First-principles data

Task: estimate the r2SCAN+rVV10 result for the reaction H(g) + H* → H2(g) (abstraction by a radical) at a surface C atom on H-covered diamond (110) surface (in-plane supercell area 1.07 nm²).
Answer: Bader charge on the reacting C atom in the transition state -0.07 e

Q: What does r2SCAN+rVV10 give for the etch step (*Si)3CH + HF(g) → (*Si)3CF + H2(g) (HF replacing H) on 4H-SiC(000-1) surface with each topmost C atom terminated by one H atom (A_cell = 0.98 nm²) (remark: on the hexagonally stacked one of this polytype's two terraces; charges from the smooth valence density)?
A: The Bader charge on the reacting C in the TS is -1.83 e and the Bader charge on the reacting F in the TS is -0.69 e.